Computed values

With DFT-HSE06, we obtain for CdCo2Se4 [Fd-3m] a calculated smallest direct gap of 1.73 eV, a calculated SOC-corrected band gap of 0.86 eV and a calculated direct band gap with SOC of 1.58 eV.